Calculated properties

compound & symmetry & theory & single-crystal elastic constant C33 [GPa] & single-crystal elastic constant C44 [GPa] & polycrystalline Poisson's ratio ν (Hill average) & speed of sound (longitudinal, polycrystalline) [km s⁻¹] & isotropic aggregate V$_S$ [km s⁻¹] & Debye temperature (elastic) [K] \\
\hline
InHBr2 & I4/mcm & WC & 17.23 & 7.08 & 0.335 & 2.575 & 1.283 & 144.2 \\
Cr$_8$Hf$_2$TaV & P$\bar{4}$m2 & r2SCAN & 325.5 & 92.27 & 0.334 & 5.791 & 2.890 & 402.5 \\